At the DFT-PBEsol level, ferroelectric lithium niobate [R3c, #161] shows an ε(0) of 39. When it is measured, the static permittivity is 28 (single crystal, along polar axis).
At the BLYP+D3(BJ) level, a (001) slab of tin disulfide (SnS2) [Fd-3m, #227] (10.6 Å film) (remark: doubtful: it includes the strain energy of another functional's geometry) shows a γ_surf of 0.6 J m⁻².